Computed values

Within GGA-PBEsol, Sc3CoAl3Si2 [P-62m, hexagonal] is found to have a compression modulus of 115 GPa.
Within SevenNet-0 (machine-learned potential), Ni2CuIn [Pmmm, orthorhombic] is found to have a compression modulus of 151 GPa.
ZnCd2Al3Bi3S3 [Cm, monoclinic] was studied in GGA-PBEsol, where its compression modulus equals 48 GPa.
Within MACE-MPA-0 (machine-learned potential), HfPd3Zn2 [P4/mmm, tetragonal] is found to have a compression modulus of 137 GPa.
TaMoRhPt [Pmmm, orthorhombic] was studied in PET-OMat-S (machine-learned potential), where its compression modulus equals 242 GPa.
Cu2ZnI4 [I-42m, tetragonal] was studied in GFN1-xTB (tight binding), where its compression modulus equals 20 GPa.
Ti4CoNi7 [P2/m, monoclinic] was studied in PET-OMat-S (machine-learned potential), where its compression modulus equals 186 GPa.
Within GGA-PBEsol, Sn5S2Te3 [Cm] is found to have a compression modulus of 46 GPa.